Computed values

SbRh3 (Pm-3m), -2.4% biaxial strain in the (001) plane by HSE06 (remark: without LO-TO splitting) => highest-frequency Γ mode without LO–TO splitting 266 cm^-1
KMg4As3 (R-3m) by PBEsol => hole effective mass (harmonic mean over directions) 0.276 mₑ, shear modulus (VRH average) 25.38 GPa, E_VRH 62.00 GPa, elastic tensor component C11 84.67 GPa, elastic tensor component C12 31.72 GPa
InSbSe2 (R-3m, No. 166) by PBEsol => softest optical mode frequency at q = 0 (negative if unstable) 57.02 cm^-1
CuPdLa2 (P4/mmm, No. 123) by GAM => volume 26.2 Å³/atom
ZnNa4As2 (R-3m, No. 166) by PET-MAD-S 1.6 (machine-learned potential) => volume 26.4 Å³/atom
CaHOAt (C2/m, No. 12) by HSE06 => E_form -1.98 eV/atom
Mo4WTa (P-3m1, No. 164) by r2SCAN => ρλ product along [001] 7.789 10⁻¹⁶ Ω m²
RbP3 (I4/mcm, No. 140) by r2SCAN => static k value 7.0
Co4AgRuAl4 (P2/m) by r2SCAN => density of electronic states g(E) within roughly 0.4 eV on either side of the Fermi level 0.519 states/eV per atom, degree of spin polarisation around EF -19.12 %, maximum local spin moment 1.816 μ_B
Bi3ScSe2Te4 (Pm, No. 6) by optB88-vdW => hole effective mass (harmonic mean over directions) 1.006 mₑ
ordered Ag2Si0.5Ge0.5Se3 (Cm, No. 8) by vdW-DF3-opt1 => theoretical band gap 0.00 eV
InPd3Mg4 (P4/mmm, No. 123), on the lattice of Mg4Ag3In by r2SCAN => density of electronic states g(E) within roughly 0.2 eV on either side of the Fermi level 0.360 states/eV per atom
RuW (P-1, No. 2) by r2SCAN => dimensionless electron–phonon coupling λel-ph 0.520, 300 K electron mean free path 5.740 nm
Y2Sc3In2N7 (R3m), -4.5% biaxial strain in the (0001) plane, other dimensions held by HSE06 => theoretical band gap 1.32 eV
A15 W, +0.5% uniaxial strain along [110] by EAM (force field) => energy relative to the unstrained structure 0.243 meV atom⁻¹, applied uniaxial stress (σ > 0 for tension) 1.063 GPa
NaAlSnS4 (I-4) by PBEsol => softest optical mode frequency at q = 0 (negative if unstable) 84.51 cm^-1
ordered SnS0.25Se0.5Te0.25 (Cmmm, No. 65), on the lattice of Pb4SSe2Te by r2SCAN => softest optical mode frequency at q = 0 (negative if unstable) -96.52 cm^-1
ordered LiIn0.5Al0.5Se1.5S0.5 (Cm, No. 8) by r2SCAN+D3(BJ)-ATM => volume 23.2 Å³/atom
K2PF5 (I4mm, No. 107) by HSE06 (remark: doubtful: it includes the strain energy of another functional's geometry) => E_form -2.59 eV/atom
TaZrC2 (P4mm, No. 99) by r2SCAN => density of electronic states g(E) within roughly 0.4 eV on either side of the Fermi level 0.256 states/eV per atom
AlBN2 (P-4m2, No. 115) by HSEsol => theoretical band gap 4.31 eV
ordered MgSn0.5Si0.5N2 (I-42m, No. 121), -4.5% uniaxial strain along [100], other dimensions held by PET-OMat-S+D3(BJ) (machine-learned potential) => energy relative to the unstrained structure 15.82 meV atom⁻¹, applied uniaxial stress (σ > 0 for tension) -9.381 GPa
VAg2PO6 (C2/m, No. 12), at 8 GPa by r2SCAN => softest optical mode frequency at q = 0 (negative if unstable) 23.02 cm^-1, orientationally averaged electronic relative permittivity εr,∞ 4.982, directionally averaged long-wavelength refractive index 2.232
In4AuNi (P4/mmm, No. 123) by LDA => E_form -0.23 eV/atom